Computed values

We ran SevenNet-0 (machine-learned potential) on O substituting for N (site 1 of 2) in beta-Si3N4 in P63/m, hexagonal (on 1 of 16 sublattice sites) and found that its energy of substitution is -1.28 eV.
When La substituting for Ac in Ac2ZnPb in Fm-3m (1 in 16) is calculated with DFT (PBEsol), the energy of substitution is -0.12 eV.
When Fe substituting for Al (site 2 of 3) in Al3InGa2N6 in P1, triclinic (on 1 of 9 sublattice sites) is calculated with PET-OMat-S (machine-learned potential), the energy of substitution is 4.02 eV.
When In substituting for Al (next to 7 Al and 7 Co) in Co7Al9 in Pm-3m, cubic (on 1 of 18 sublattice sites) is calculated with SevenNet-0 (machine-learned potential), the energy of substitution is 1.50 eV.
When Sn substituting for Al (site 3 of 3) in GaAl3O6 in R3, rhombohedral (on 1 of 12 sublattice sites) is calculated with DFT (PBE), the energy of substitution is 6.81 eV.
We ran DFT (PBE) on Pb substituting for In in ScInSi2O7 in C2, monoclinic (on 1 of 4 sublattice sites) (remark: doubtful: it includes the strain energy of another functional's geometry) and found that its energy of substitution is 2.10 eV.
We ran MACE-MPA-0 (machine-learned potential) on Zn substituting for Ga in InGaPSb in R3m, rhombohedral (on 1 of 7 sublattice sites) and found that its energy of substitution is 0.01 eV.
We ran DFT (PBE) on Ag substituting for Mg (site 3 of 3) in Mg3CdZn2O6 in P3m1, trigonal (on 1 of 9 sublattice sites) and found that its energy of substitution is 6.16 eV.
We ran DFT-LDA on Zn substituting for Cu in RuCuAl4 in I422, tetragonal (on 1 of 4 sublattice sites) (remark: doubtful: it includes the strain energy of another functional's geometry) and found that its energy of substitution is 0.40 eV.
When Ti substituting for vanadium (6-fold site) in V3B2 in P4/mbm, tetragonal (on 1 of 18 sublattice sites) is calculated with DFT (r2SCAN), the energy of substitution is 0.37 eV.
We ran r²SCAN+rVV10 on C substituting for N (site 6 of 6) in In2AlN3 in P3m1, trigonal (on 1 of 18 sublattice sites) (remark: doubtful: it includes the strain energy of another functional's geometry) and found that its energy of substitution is 3.79 eV.
When Sb substituting for Sn in SnGe2O6 in C2/c, monoclinic (on 1 of 4 sublattice sites) is calculated with revPBE+D3 (remark: doubtful: it includes the strain energy of another functional's geometry), the energy of substitution is 1.69 eV.
We ran DFT (PBEsol) on Ti substituting for Ta in Ta2O5 in Cmmm (under +0.8% of biaxial strain in the (001) plane, 1 in 12) and found that its energy of substitution is 1.84 eV.
We ran PBE+D3 on In substituting for Cd in hexagonal CdS (on 1 of 18 sublattice sites) (remark: doubtful: it includes the strain energy of another functional's geometry) and found that its energy of substitution is 0.67 eV.
We ran DFT (PBEsol) on Zn substituting for Pt in SrPdPtAs2 in Cmme, orthorhombic (on 1 of 6 sublattice sites) and found that its energy of substitution is 0.69 eV.
When Cl substituting for O (next to 5 Ca and 1 Cd) in Ca3CdO4 in Cmmm, orthorhombic (on 1 of 16 sublattice sites) is calculated with MACE-MPA-0 (machine-learned potential), the energy of substitution is 2.60 eV.